* *Ru(OH) → *RuO + *H on RuAl(100) (Al-terminated): harmonic transition-state theory on rev-vdW-DF2 (remark: this method missed its lab check on barriers) base-10 logarithm of the forward reaction rate constant in s⁻¹ at 200 °C 1.8, base-10 logarithm of the forward reaction rate constant in s⁻¹ at 300 °C 3.5, base-10 logarithm of the forward reaction rate constant in s⁻¹ at 400 °C 4.7, log10 of the reverse rate coefficient in s⁻¹ per surface site at 300 °C, for unit coverages of the reacting species 4.6
* reaction MoCl5* + SiH3* → MoCl4* + SiH3Cl* on Si-terminated hexagonal MoSi2(10-11): harmonic transition-state theory on optB88-vdW//rev-vdW-DF2 (remark: the same calculation in rev-vdW-DF2 missed its lab check on barriers; the surface itself rearranges; close to its periodic image, so may depend on the cell's size; only an estimate, as no saddle converged) log10(kf/s⁻¹) at 200 °C, per site at unit coverages -0.8, log10(kf/s⁻¹) at 300 °C, per site at unit coverages 1.6, log10(kf/s⁻¹) at 400 °C, per site at unit coverages 3.3, log10 of the reverse rate coefficient in s⁻¹ per surface site at 300 °C, for unit coverages of the reacting species 1.9